r²SCAN + T-matrix and Boltzmann transport predicts that a Sn dopant on a P site (SnP) in zinc-blende AlP (q = -1, n<sub>def</sub> = 1 × 10²⁰ cm⁻³, no scattering by free carriers) (remark: this method missed its lab check on dopants that give free carriers; the defect's scattering is probably a little low) has a lattice thermal conductivity at 300 K (with only the defect's force-constant change) of 74.1 W/(m K). r²SCAN + T-matrix and Boltzmann transport gives a K dopant on a Ga site (KGa) in hexagonal GaN (defects of charge -2 at 1×10²⁰ cm⁻³, no scattering by free electrons or holes, mean over crystal directions) (remark: this method missed its lab check on dopants that give free carriers; the defect's scattering is probably a little low) a lattice thermal conductivity at 300 K (free paths limited by boundaries to 20 nm) of 15.5 W/(m K), a lattice thermal conductivity at 300 K (free paths limited by boundaries to 100 nm) of 32.2 W/(m K) and a lattice thermal conductivity at 300 K (free paths limited by boundaries to 1000 nm) of 55.1 W/(m K). HSE06 (partly with r²SCAN force constants) + T-matrix and Boltzmann transport gives a vacant Si lattice site in 3C-SiC [No. 216] (charge state +2, free-carrier scattering neglected) (remark: the same calculation in r2SCAN missed its lab check on dopants that give free carriers; the defect's scattering is probably a little low; may not be converged in the phonon mesh; the change in the bonds probably reaches beyond the atoms calculated; rough, as its electronic state depends on the k-points; a lower structure may have been missed; this charge state may not be the stable one) a lattice thermal conductivity at 300 K (1e17 defects/cm³) of 539 W/(m K), a lattice thermal conductivity at 300 K (1e18 defects/cm³) of 518 W/(m K), a lattice thermal conductivity at 300 K (1e19 defects/cm³) of 396 W/(m K) and a lattice thermal conductivity at 300 K (1e20 defects/cm³) of 181 W/(m K). r²SCAN + T-matrix and Boltzmann transport predicts that Sn on In's site in ZnInGaO4 [R3m] (ordered model, charge +1, no free-carrier scattering, 1e20 defects/cm³, averaged over directions) (remark: this method missed its lab check on dopants that give free carriers; the defect's scattering is probably a little low; the real, disordered material conducts heat much less well) has a lattice thermal conductivity at 300 K (with only the defect's force-constant change) of 24.1 W/(m K). PBEsol (partly with r²SCAN force constants) + T-matrix and Boltzmann transport gives a Si dopant on an Al site (SiAl) in α-Al<sub>2</sub>O<sub>3</sub> [No. 167] (defects of charge +1 at 1×10²⁰ cm⁻³, no scattering by free electrons or holes, mean over crystal directions) (remark: the same calculation in r2SCAN missed its lab check on dopants that give free carriers; the defect's scattering is probably a little low) a lattice thermal conductivity at 300 K (with only the defect's force-constant change) of 35.2 W/(m K). PBEsol (partly with r²SCAN force constants) + T-matrix and Boltzmann transport predicts that Y on Al's site in wurtzite AlN [P63mc] (neutral, averaged over directions) (remark: the same calculation in r2SCAN missed its lab check) has a lattice thermal conductivity at 300 K (1e17 defects/cm³) of 311 W/(m K), a lattice thermal conductivity at 300 K (1e18 defects/cm³) of 297 W/(m K), a lattice thermal conductivity at 300 K (1e19 defects/cm³) of 238 W/(m K), a lattice thermal conductivity at 300 K (1e20 defects/cm³) of 123 W/(m K) and a lattice thermal conductivity at 300 K (1e21 defects/cm³) of 38.5 W/(m K). HSE06 (partly with r²SCAN force constants) + T-matrix and Boltzmann transport gives substitutional O (OC) in diamond (C) (q = -2, n<sub>def</sub> = 1 × 10²⁰ cm⁻³, no scattering by free carriers) (remark: the same calculation in r2SCAN missed its lab check on dopants that give free carriers; from a small supercell, whose images affect the defect strongly) a lattice thermal conductivity at 300 K (with only the defect's mass change) of 2240 W/(m K) and a lattice thermal conductivity at 300 K (with only the defect's force-constant change) of 778 W/(m K). HSE06 (partly with r²SCAN force constants) + T-matrix and Boltzmann transport predicts that a B dopant on an In site (BIn) in zinc-blende InP [No. 216] (zero net charge) (remark: the same calculation in r2SCAN missed its lab check) has a lattice thermal conductivity at 300 K (1e17 defects/cm³) of 71.5 W/(m K), a lattice thermal conductivity at 300 K (1e18 defects/cm³) of 69.8 W/(m K), a lattice thermal conductivity at 300 K (1e19 defects/cm³) of 58.0 W/(m K), a lattice thermal conductivity at 300 K (1e20 defects/cm³) of 28.9 W/(m K) and a lattice thermal conductivity at 300 K (1e21 defects/cm³) of 11.1 W/(m K). PBEsol (partly with r²SCAN force constants) + T-matrix and Boltzmann transport gives a S dopant on an As site (SAs) in cubic BAs [No. 216] (charge state +1, free-carrier scattering neglected) (remark: the same calculation in r2SCAN missed its lab check on dopants that give free carriers) a lattice thermal conductivity at 300 K (1e17 defects/cm³) of 1240 W/(m K), a lattice thermal conductivity at 300 K (1e18 defects/cm³) of 1150 W/(m K), a lattice thermal conductivity at 300 K (1e19 defects/cm³) of 711 W/(m K), a lattice thermal conductivity at 300 K (1e20 defects/cm³) of 248 W/(m K) and a lattice thermal conductivity at 300 K (1e21 defects/cm³) of 94.5 W/(m K). HSE06 (partly with r²SCAN force constants) + T-matrix and Boltzmann transport gives a Sn dopant on a Ga site (SnGa) in beta-Ga<sub>2</sub>O<sub>3</sub> [No. 12] (Ga(oct) site, q = +1, N<sub>def</sub> = 1×10²⁶ m⁻³, no scattering by free electrons or holes, cell edges a > c > b) (remark: the same calculation in r2SCAN missed its lab check on dopants that give free carriers; the defect's scattering is probably a little low) a lattice thermal conductivity at 300 K (along a) of 11.7 W/(m K), a lattice thermal conductivity at 300 K (along b) of 18.8 W/(m K) and a lattice thermal conductivity at 300 K (perpendicular to a and b) of 15.8 W/(m K). r²SCAN + T-matrix and Boltzmann transport gives a Ga dopant on a Zr site (GaZr) in monoclinic ZrO<sub>2</sub> [No. 14] (q = -1, without scattering by free carriers, defect density 1e20 cm^-3, a < b < c setting) (remark: this method missed its lab check on dopants that give free carriers; the defect's scattering is probably a little low; the host's anharmonic force constants fit less well than usual) a lattice thermal conductivity at 300 K (along a) of 9.25 W/(m K), a lattice thermal conductivity at 300 K (along b) of 10.6 W/(m K) and a lattice thermal conductivity at 300 K (perpendicular to a and b) of 8.28 W/(m K). PBEsol (partly with r²SCAN force constants) + T-matrix and Boltzmann transport predicts that an Y dopant on a Si site (YSi) in beta-Si<sub>3</sub>N<sub>4</sub> (defects of charge -1 at 1×10²⁰ cm⁻³, no scattering by free electrons or holes, mean over crystal directions) (remark: the same calculation in r2SCAN missed its lab check on dopants that give free carriers; the defect's scattering is probably a little low; this method makes the pure crystal's conductivity far too high) has a lattice thermal conductivity at 300 K (free paths limited by boundaries to 20 nm) of 14.7 W/(m K), a lattice thermal conductivity at 300 K (free paths limited by boundaries to 100 nm) of 23.8 W/(m K) and a lattice thermal conductivity at 300 K (free paths limited by boundaries to 1000 nm) of 32.8 W/(m K). r²SCAN + T-matrix and Boltzmann transport predicts that a Nb dopant on a Hf site (NbHf) in baddeleyite-type HfO<sub>2</sub> (defects of charge +1, no scattering by free electrons or holes, mean over crystal directions) (remark: this method missed its lab check on dopants that give free carriers; the defect's scattering is probably a little low; the host's anharmonic force constants fit less well than usual) has a lattice thermal conductivity at 300 K (1e17 defects/cm³) of 13.0 W/(m K), a lattice thermal conductivity at 300 K (1e18 defects/cm³) of 13.0 W/(m K), a lattice thermal conductivity at 300 K (1e19 defects/cm³) of 13.0 W/(m K), a lattice thermal conductivity at 300 K (1e20 defects/cm³) of 12.4 W/(m K) and a lattice thermal conductivity at 300 K (1e21 defects/cm³) of 9.60 W/(m K). HSE06 (partly with r²SCAN force constants) + T-matrix and Boltzmann transport gives a Gd dopant on a Mg site (GdMg) in periclase (MgO) (q = +1, n<sub>def</sub> = 1 × 10²⁰ cm⁻³, no scattering by free carriers) (remark: the same calculation in r2SCAN missed its lab check on dopants that give free carriers; the defect's scattering is probably a little low) a lattice thermal conductivity at 300 K (free paths limited by boundaries to 20 nm) of 15.6 W/(m K), a lattice thermal conductivity at 300 K (free paths limited by boundaries to 100 nm) of 22.9 W/(m K) and a lattice thermal conductivity at 300 K (free paths limited by boundaries to 1000 nm) of 29.3 W/(m K). HSE06 (partly with r²SCAN force constants) + T-matrix and Boltzmann transport predicts that a H dopant on an As site (HAs) in zinc-blende GaAs (defect charge +2, H in a relaxed off-site position, scattering by free carriers excluded, 1e20 defects per cm³) (remark: the same calculation in r2SCAN missed its lab check on dopants that give free carriers; the defect's scattering is probably a little low; rough, as an atom is too loosely held to be harmonic) has a lattice thermal conductivity at 300 K (free paths limited by boundaries to 20 nm) of 4.59 W/(m K), a lattice thermal conductivity at 300 K (free paths limited by boundaries to 100 nm) of 7.22 W/(m K) and a lattice thermal conductivity at 300 K (free paths limited by boundaries to 1000 nm) of 10.2 W/(m K). r²SCAN + T-matrix and Boltzmann transport gives Tl on Si's site in diamond cubic Si [Fd-3m] (charge -1, no free-carrier scattering) (remark: this method missed its lab check on dopants that give free carriers; rough, as it's largely extrapolated to long waves) a lattice thermal conductivity at 300 K (1e21 defects/cm³) of 15.9 W/(m K).